First-principles data

H_i near the o-Hf₀.₅Zr₀.₅O₂(100)/a-Al₂O₃ interface, 5.4 Å deep in the amorphous Al₂O₃ measured from interface #2, number of bonds: 1 to O for charge +1 e, 2 to Al for charge -1 e | HISS (remark: one site in one model; a metastable level in HSE06; its depth differs with its charge; the same calculation in HSE06 missed its lab check) | transition level above valence band of orthorhombic Hf0.5Zr0.5O2 (0/-1): 2.85 eV
(V_O + 2H) defect near the interface of orthorhombic Hf₀.₅Zr₀.₅O₂(100) on an amorphous SiO₂ layer, located 1.8 Å inside the orthorhombic Hf₀.₅Zr₀.₅O₂ layer from interface 1 | HSE06 (remark: one site in one model; a metastable level; the passivant doesn't stay bonded at the defect; the defect moves or rebonds away from this site; a nearby site is lower; a lower state of another sort isn't counted; this method missed its lab check) | transition level above valence band of orthorhombic Hf0.5Zr0.5O2 (+4/+2): 3.93 eV